Computed values

Mg4CuSi (space group I422, #97); PET-OMat-S (machine-learned potential); atomic volume 18.7 Å^3/atom
InGaSSe2 (space group Cc, #9), -1% biaxial strain in the (010) plane; DFT-PBEsol; atomic volume 25.1 Å^3/atom